Computed values

| crystal | theory | remark | adsorption energy at the step's foot, from the free atom (negative if bound) [eV] |
|---|---|---|---|
| isolated Hf adatom at a close-packed step edge of Rh(100) | r²SCAN+rVV10 | this method missed its lab check on metal adatoms; the program warned about an electronic state; the slab's magnetism may be an artefact | -9.136 |
| a single Cu adatom at an A step (with a square microfacet) of Ag(111) | RPBE | the same calculation in r2SCAN+rVV10 missed its lab check on metal adatoms | -2.401 |
| single Mg adatom at a B-type step on Mg(0001) | r²SCAN+rVV10 | this method missed its lab check on metal adatoms | -1.531 |
| Ta monomer at an A step (square microfacet) on Al(111) | RPBE | the same calculation in r2SCAN+rVV10 missed its lab check on metal adatoms; the adatom is metastable, as it's lower once it enters or rearranges the surface | -5.481 |
| a single Pd adatom at an A step (with a square microfacet) of Au(111) | r²SCAN+rVV10 | this method missed its lab check on metal adatoms | -4.077 |